DFT results

LaBiO4 (space group C2/c) | LDA | average electron effective mass 0.38 m₀